DFT results

Formula  System  Method  Remark  Band-center energy of the second-lowest Ti d level in the minority-spin conduction band, referenced to the VBM [eV]  E_bottom of the second-lowest minority-spin Ti d level in the CB measured from the VBM [eV]  top of the second-lowest minority-spin Ti d level in the conduction band above the valence band edge [eV]  Occupation of the second-lowest minority-spin Ti d level in the CB [%]  Ti character of the second-lowest minority-spin Ti-d level in the CB [%]
titanium-doped Ga2O3 in the α (R-3c) phase (Ti on 6.25% of Ga sites, 2.6×10²¹ Ti atoms per cm³)  periodic neutral dopants, r2SCAN lattice of the undoped material, dopant site symmetry 1, SOC not included  TASK on r2SCAN geometries  not checked against measurements; another form is close in energy, and other methods may prefer it  7.55  7.01  8.40  0.0  61